HSE06 ΔSCF on r²SCAN+rVV10 geometries predicts that a Cl atom (no bond to the surface; accepting 3 H bonds from O) of reacted ZrCl4 (split into Cl3Zr (on O) and Cl (with no bond to the surface)) on Si(111), with one OH on each top Si atom (coverage 0.87 per nm²) (remark: its lab check passed, but had no case like this; an idealized termination; other products may be lower) has a Cl 2p3/2 BE (vs. E_vac of the adsorbate-free surface, one-point calibration to experiment) of 202.02 eV. PBEsol ΔSCF on r²SCAN+rVV10 geometries gives a Cl atom (in Cl2MoO2; bonded to Mo; one of 2 alike) of reacted MoO2Cl2 (turned into Cl2FMoO2 (with F from the slab, on F and Ti)) on fluorinated anatase TiO2(101), with 5.2 terminal F and 5.2 bridging F per nm² (coverage 0.86 per nm²) (remark: its lab check passed, but had no case like this; other products may be lower) a Cl 2p3/2 BE (vs. E_vac of the adsorbate-free surface, one-point calibration to experiment) of 205.38 eV. PBEsol ΔSCF on r²SCAN+rVV10 geometries predicts that a Cl atom (in AlCl2; bonded to Al) of the adsorbed product of the step O-H* + AlCl3 → O-AlCl2* + HCl on monoclinic ZrO₂(001) hydroxylated to 7.5 bridged OH groups/nm² (adsorbed at a surface density of 0.93 × 10¹⁴ per cm²) (remark: its lab check passed, but had no case like this; the product may have lower forms) has a Cl 2p3/2 BE (vs. E_vac of the adsorbate-free surface, one-point calibration to experiment) of 203.42 eV. PBEsol ΔSCF on r²SCAN geometries gives an added Cl atom (bonded to 1 Ti at 2.48 Å and 2 Zr at 2.57 to 2.74 Å; 2.3 Å into the monoclinic ZrO2(010) from the electrode's outer plane) at interstitial Cl (2.3 Å into the monoclinic ZrO2(010) from the electrode's outer plane) in a stack of monoclinic ZrO2(010) between TiN(001) electrodes with 5.5 more O per nm² (remark: atoms' shifts narrowly missed their lab check; one small model of the interface; the oxide's binding energies are probably too high) a Cl 2p3/2 core-electron binding energy (CEBE) from the Fermi level, with one-line calibration to experiment of 198.63 eV. PBEsol ΔSCF on r²SCAN+rVV10 geometries predicts that a Cl atom (bonded to 3 W of the surface) of the adsorbed product of the step TiCl4 → TiCl3* + Cl* on uncovered (110) face of tungsten (adsorbed at a surface density of 0.88 × 10¹⁴ per cm²) (remark: its lab check passed, but had no case like this; the product may have lower forms) has an EB(Cl 2p3/2) (EF = 0, calibrated to one experimental line) of 199.65 eV. PBEsol ΔSCF on r²SCAN+rVV10 geometries gives a Cl atom (bonded to P; one of 2 alike) of intact adsorbed PCl3 on bare Rh(111) (coverage 1.01 per nm²) (remark: its lab check passed, but had no case like this; at best metastable, as a reacted form is lower) an EB(Cl 2p3/2) (EF = 0, calibrated to one experimental line) of 199.11 eV. PBEsol ΔSCF on r²SCAN+rVV10 geometries gives a Cl atom (in CH3AlCl; bonded to Al, and to Cu of the surface) of reacted AlMe2Cl (split into CH3AlCl (on Cu and O) and CH3O (with O from the slab, with no bond to the surface)) on bare Cu2O(111) (coverage 0.81 per nm²) (remark: its lab check passed, but had no case like this; another termination may be more stable; the surface is metastable, as it has a lower form; other products may be lower) a Cl 2p3/2 BE (vs. E_vac of the adsorbate-free surface, one-point calibration to experiment) of 204.83 eV. HSE06 ΔSCF on r²SCAN+rVV10 geometries gives a Cl atom (bonded to Mo; one of 2 alike) of intact adsorbed MoO2Cl2 on am-HfO₂ with a surface F concentration of 6.7 at./nm² (adsorbed at a surface density of 0.84 × 10¹⁴ per cm²) (remark: its lab check passed, but had no case like this; one small patch, and a learned potential made the glass; the surface is metastable, as it has a lower form; at best metastable, as a reacted form is lower; less sure, as electrons probably drifted into a level that the hole pulls down) a Cl 2p3/2 BE (vs. E_vac of the adsorbate-free surface, one-point calibration to experiment) of 206.14 eV. r²SCAN ΔSCF on r²SCAN+rVV10 geometries gives a Cl atom (bonded to Hf; one of 2 alike) of intact adsorbed HfCl4 on bare zinc-blende ZnS(110) (adsorbed at a surface density of 0.82 × 10¹⁴ per cm²) (remark: its lab check passed, but had no case like this) a Cl 2p3/2 BE (vs. E_vac of the adsorbate-free surface, one-point calibration to experiment) of 204.19 eV. PBEsol ΔSCF on r²SCAN+rVV10 geometries gives a Cl atom (bonded to 2 In of the surface) of reacted SiMe3Cl (split into C3H9Si (on O) and Cl (on In)) on hydroxylated bixbyite In2O3(111), with 3.4 bridging OH per nm² (coverage 0.56 per nm²) (remark: its lab check passed, but had no case like this; other products may be lower) a Cl 2p3/2 BE (vs. E_vac of the adsorbate-free surface, one-point calibration to experiment) of 202.40 eV. HSE06 ΔSCF on r²SCAN+rVV10 geometries predicts that a Cl atom (bonded to Hf, and to 2 Ga of the surface) of intact adsorbed HfCl4 on clean β-Ga₂O₃(010) slab (adsorbed at a surface density of 0.73 × 10¹⁴ per cm²) (remark: its lab check passed, but had no case like this; the surface is metastable, as it has a lower form; at best metastable, as a reacted form is lower; a bond of the surface opens) has a Cl 2p3/2 BE (vs. E_vac of the adsorbate-free surface, one-point calibration to experiment) of 205.77 eV. r²SCAN ΔSCF on r²SCAN+rVV10 geometries gives a Cl atom (bonded to 4 Cu of the surface) of reacted SiCl4 (split into Cl3Si (on Cu) and Cl (on Cu)) on bare Cu(100) (coverage 0.99 per nm²) (remark: its lab check passed, but had no case like this; other products may be lower) an EB(Cl 2p3/2) (EF = 0, calibrated to one experimental line) of 198.69 eV. HSE06 ΔSCF gives an added Cl atom (bonded to 1 Si at 2.08 Å; 0.5 Å into the amorphous SiO2 from the Si0.75Ge0.25/SiO2 interface at the channel's lower face) at a Si dangling bond (backed by two Ge and one Si) with added Cl (charge 0; 0.1 Å into the Si0.75Ge0.25 from the Si0.75Ge0.25/SiO2 interface at the channel's lower face) in a stack of HfO₂/SiO₂ on strained Si₀.₇₅Ge₀.₂₅(001) with the in-plane lattice constant of Si (remark: atoms' shifts narrowly missed their lab check; one small model of the interface; the alloy is an ordered stand-in) a Cl 2p3/2 BE referenced to the Si₀.₇₅Ge₀.₂₅ VBM (calibrated to a single experimental peak) of 198.59 eV. RPBE ΔSCF on r²SCAN+rVV10 geometries predicts that a Cl atom (bonded to 3 Co of the surface; one of 2 alike) of reacted WCl6 (split into Cl4W (on Co) and 2 × Cl (on Co)) on uncovered (0001) face of cobalt (adsorbed at a surface density of 1.19 × 10¹⁴ per cm²) (remark: its lab check passed, but had no case like this; other products may be lower) has an EB(Cl 2p3/2) (EF = 0, calibrated to one experimental line) of 198.62 eV. RPBE ΔSCF on r²SCAN+rVV10 geometries gives a Cl atom (bonded to 4 Ta of the surface) of reacted MoCl5 (split into Mo (on Ta) and 5 × Cl (on Ta)) on bare Ta(110) (coverage 0.81 per nm²) (remark: its lab check passed, but had no case like this; other products may be lower) an EB(Cl 2p3/2) (EF = 0, calibrated to one experimental line) of 199.85 eV. PBEsol ΔSCF on r²SCAN+rVV10 geometries gives a Cl atom (bonded to Zr, and to Si of the surface; one of 2 alike) of intact adsorbed ZrCl4 on pristine Si₀.₅Ge₀.₅(100) with buckled dimers in a p(2×2) arrangement (adsorbed at a surface density of 0.82 × 10¹⁴ per cm²) (remark: its lab check passed, but had no case like this; one random arrangement of the alloy) a Cl 2p3/2 BE (vs. E_vac of the adsorbate-free surface, one-point calibration to experiment) of 204.52 eV. RPBE ΔSCF on r²SCAN+rVV10 geometries predicts that a Cl atom (in Cl3Si; bonded to Si, and to Pd of the surface) of reacted SiHCl3 (split into Cl3Si (on Pd) and H (on Pd)) on uncovered (111) face of palladium (adsorbed at a surface density of 0.95 × 10¹⁴ per cm²) (remark: its lab check passed, but had no case like this; other products may be lower) has an EB(Cl 2p3/2) (EF = 0, calibrated to one experimental line) of 198.23 eV.